crystal, space group, case, method, remark, result
Ta₂WMoS₈, Pmm2, -2% biaxial strain in the (010) plane, r2SCAN+D3(BJ), -, "density of states within about 0.4 eV of the Fermi level 0.392 states/eV per atom; energy relative to the unstrained cell 14.24 meV/atom; mean in-plane stress, positive in tension -6.038 GPa"
wurtzite AlN, P63mc, +1% biaxial strain in the (0001) plane, SevenNet-0 (machine-learned potential), -, "energy relative to the unstrained cell 2.690 meV/atom; mean in-plane stress, positive in tension 3.995 GPa"
B₄SbP₃, P4̄3m, +3% biaxial strain in the (110) plane, DFT (PBEsol), -, computed band gap 0.57 eV
SnSi₄CGe₄, R3m, -, DFT-LDA, doubtful, density of states within about 0.2 eV of the Fermi level 0.109 states/eV per atom